First-principles data

amorphous oxide with a metal composition of In:Ga:Zn = 3:1:1, Ga atom (bonded to 5 O; 3.38 Å from the defect) at an O vacancy with one H 2.9 Å away (charge -1; as H on metal; the missing O was bonded to 2 In, 1 Ga and 1 Zn; the metals nearest to the vacant site are Ga at 1.4 Å, In at 2.0 Å, In at 2.2 Å, Zn at 2.4 Å and Ga at 3.2 Å)
functional: r2SCAN
remark: not checked against measurements; a learned potential made the glass; the structure isn't a minimum in HSE06; it may ionize in a larger cell; metals trap two of the electrons, and in HSE06 such forms are almost never as stable as charge +1; without the cell's charged background, about 0.2 eV higher per unit of positive charge; with the core hole its sign may differ
Ga 1s binding energy shift in the initial-state approximation, relative to the Ga mean in the pristine film: 0.03 eV
initial-state chemical shift of the Ga 1s XPS binding energy from the same atom's defect-free value: 0.04 eV

amorphous oxide with a metal composition of In:Ga:Zn = 2:1:2, Ga atom (neighbours O at 1.80, 1.84, 1.87 and 1.98 Å; nearest metal Zn at 2.89 Å), defect-free quenched configuration #6
functional: r2SCAN
remark: not checked against measurements; a learned potential made the glass
Ga 1s binding energy shift in the initial-state approximation, relative to the Ga mean in the pristine film: 0.21 eV

a-GaZnO (Ga:Zn = 5:1), Ga atom (bonded to 5 O; 3.99 Å from the defect) at interstitial H (charge -1; as a hydroxyl; nearest metals Ga at 2.4 Å, Ga at 2.5 Å, Ga at 2.9 Å, Ga at 3.0 Å and Ga at 3.2 Å)
functional: r2SCAN
remark: not checked against measurements; a learned potential made the glass; metals trap two of the electrons; includes a lasting rearrangement of the glass; without the cell's charged background, about 0.2 eV higher per unit of positive charge; with the core hole its sign may differ
Ga 1s binding energy shift in the initial-state approximation, relative to the Ga mean in the pristine film: 0.00 eV
initial-state chemical shift of the Ga 1s XPS binding energy from the same atom's defect-free value: 0.01 eV

a-InGaO (In:Ga = 1:2), Ga atom (bonded to 4 O; 3.14 Å from the defect) at an O vacancy with one H 4.3 Å away (charge +1; as H on metal; the missing O was bonded to 1 In and 2 Ga; the metals nearest to the vacant site are Ga at 1.9 Å, In at 2.0 Å, Ga at 2.3 Å, In at 2.9 Å and Ga at 3.5 Å)
functional: r2SCAN
remark: not checked against measurements; a learned potential made the glass; without the cell's charged background, about 0.2 eV higher per unit of positive charge; with the core hole its sign may differ
Ga 1s binding energy shift in the initial-state approximation, relative to the Ga mean in the pristine film: -0.13 eV
initial-state chemical shift of the Ga 1s XPS binding energy from the same atom's defect-free value: -0.38 eV

amorphous In-Ga-Zn oxide (In:Ga:Zn = 1:3:6), Ga atom (neighbours O at 1.81, 1.83, 1.86 and 1.91 Å; nearest metal Zn at 2.88 Å), defect-free, quenched sample 5
functional: r2SCAN
remark: not checked against measurements; a learned potential made the glass
Ga 1s binding energy shift in the initial-state approximation, relative to the Ga mean in the pristine film: 0.19 eV

a-GaZnO (Ga:Zn = 2:1), Ga atom (bonded to 4 O; 3.12 Å from the defect) at an O vacancy (charge 0; the missing O was bonded to 2 Ga and 1 Zn; nearest metals Zn at 1.6 Å, Ga at 1.7 Å, Ga at 2.4 Å, Ga at 3.1 Å and Ga at 3.2 Å)
functional: r2SCAN
remark: not checked against measurements; a learned potential made the glass; with the core hole its sign may differ
Ga 1s binding energy shift in the initial-state approximation, relative to the Ga mean in the pristine film: 0.25 eV
initial-state chemical shift of the Ga 1s XPS binding energy from the same atom's defect-free value: 0.05 eV

a-InGaO (In:Ga = 1:5), Ga atom (bonded to 4 O; 2.40 Å from the defect) at interstitial H (charge +1; as a hydroxyl; nearest metals Ga at 2.4 Å, Ga at 2.5 Å, In at 2.5 Å, Ga at 2.7 Å and Ga at 3.3 Å)
functional: r2SCAN
remark: not checked against measurements; a learned potential made the glass; without the cell's charged background, about 0.2 eV higher per unit of positive charge; with the core hole its sign may differ
Ga 1s binding energy shift in the initial-state approximation, relative to the Ga mean in the pristine film: 0.30 eV
initial-state chemical shift of the Ga 1s XPS binding energy from the same atom's defect-free value: -0.04 eV

amorphous Ga₂O₃ (a-Ga₂O₃), Ga atom (bonded to 4 O; 3.34 Å from the defect) at interstitial H (charge -1; as H on metal; nearest metals Ga at 1.7 Å, Ga at 1.9 Å, Ga at 2.8 Å, Ga at 3.2 Å and Ga at 3.3 Å)
functional: r2SCAN
remark: not checked against measurements; a learned potential made the glass; usually not the lowest form at this charge; without the cell's charged background, about 0.2 eV higher per unit of positive charge; with the core hole its sign may differ
Ga 1s binding energy shift in the initial-state approximation, relative to the Ga mean in the pristine film: 0.35 eV
initial-state chemical shift of the Ga 1s XPS binding energy from the same atom's defect-free value: -0.14 eV

amorphous oxide with a metal composition of In:Ga:Zn = 2:3:1, Ga atom (neighbours O at 1.80, 1.89 and 1.92 Å; H at 1.59 and 2.01 Å; nearest metal Ga at 2.91 Å; 1.59 Å from the defect) at an O vacancy holding two H (charge 0; as two H on metals; the missing O was bonded to 2 In and 1 Ga; nearest metals Ga at 1.8 Å, In at 2.1 Å, In at 2.5 Å, Ga at 3.0 Å and Zn at 3.0 Å)
functional: r2SCAN
remark: not checked against measurements; a learned potential made the glass; with the core hole its sign may differ
Ga 1s binding energy shift in the initial-state approximation, relative to the Ga mean in the pristine film: 0.33 eV
initial-state chemical shift of the Ga 1s XPS binding energy from the same atom's defect-free value: 0.46 eV

amorphous In-Ga oxide (In:Ga = 1:1), Ga atom (bonded to 4 O; 2.34 Å from the defect) at an O vacancy holding two H (charge +2; as one H on metal and a hydroxyl; the missing O was bonded to 3 In and 1 Ga; nearest metals In at 2.0 Å, In at 2.2 Å, Ga at 2.4 Å, In at 2.8 Å and In at 3.8 Å)
functional: r2SCAN
remark: not checked against measurements; a learned potential made the glass; without the cell's charged background, about 0.2 eV higher per unit of positive charge; with the core hole its sign may differ
Ga 1s binding energy shift in the initial-state approximation, relative to the Ga mean in the pristine film: 0.06 eV
initial-state chemical shift of the Ga 1s XPS binding energy from the same atom's defect-free value: 0.12 eV

InGaZnO₄ (amorphous, low density, 4.75 g/cm³), Ga atom (bonded to 5 O; 3.46 Å from the defect) at an O vacancy (charge +2; the missing O was bonded to 1 In, 1 Ga and 2 Zn; nearest metals Zn at 1.9 Å, Ga at 2.2 Å, In at 2.6 Å, Zn at 2.7 Å and Zn at 3.0 Å)
functional: r2SCAN
remark: not checked against measurements; a learned potential made the glass; includes a lasting rearrangement of the glass; without the cell's charged background, about 0.2 eV higher per unit of positive charge; with the core hole its sign may differ
Ga 1s binding energy shift in the initial-state approximation, relative to the Ga mean in the pristine film: -0.12 eV
initial-state chemical shift of the Ga 1s XPS binding energy from the same atom's defect-free value: -0.01 eV

amorphous oxide with a metal composition of In:Ga:Zn = 1:1:4, Ga atom (bonded to 4 O; 3.07 Å from the defect) at an O vacancy holding two H (charge +2; as one H on metal and a hydroxyl; the missing O was bonded to 2 In and 2 Zn; nearest metals In at 1.9 Å, Zn at 2.1 Å, Zn at 2.2 Å, Ga at 3.1 Å and In at 3.2 Å)
functional: r2SCAN
remark: not checked against measurements; a learned potential made the glass; without the cell's charged background, about 0.2 eV higher per unit of positive charge; with the core hole its sign may differ
Ga 1s binding energy shift in the initial-state approximation, relative to the Ga mean in the pristine film: 0.11 eV
initial-state chemical shift of the Ga 1s XPS binding energy from the same atom's defect-free value: 0.16 eV